Compound  Space group  Case  Method  Remark  Result
ordered ReS1.25Te0.75  Pm, no. 6  -  PBE+D3(BJ)  -  mean Re-site bond distance (CN = 6) 2.532 Å
Ba2Si3Ge  Imm2  +1.5% uniaxial strain along [010]  r2SCAN meta-GGA  -  average DOS within approximately ±0.2 eV of the Fermi level 0.303 states/eV per atom
ZnHgF3  R-3c, no. 167  -  DFT (PBEsol)  -  formation energy per atom -1.64 eV/atom
BiPSTe2  R3m, no. 160  -  HSE06 hybrid DFT  doubtful: the gap is so narrow that the bands may be crossed or inverted  theoretical direct gap E_g,dir 0.055 eV